an As vacancy with added H near the interface of Al2O3 on As-terminated GaAs(001), 0.7 Å into the GaAs from interface 1, the upper As-terminated (001) face of GaAs against Al2O3 by HSE06 hybrid DFT (remark: one site in one model; a metastable level; the glass itself may hold the carrier; its depth differs with its charge; this method missed its lab check) => transition level above valence band of GaAs (+2/+1) 0.62 eV